DFT results

[rMS-RPBEl] monoclinic Cs2Al2As2S (space group C2/m, No. 12), under an applied pressure of 2 GPa: volume = 29 Å³ per atom
[PET-OMat-S (machine-learned potential)] cubic Hf2MnRu (space group Fm-3m, No. 225): longitudinal speed of sound in a polycrystal = 4.469 km/s, transverse speed of sound in a polycrystal = 2.285 km/s, elastic Debye temperature = 299.5 K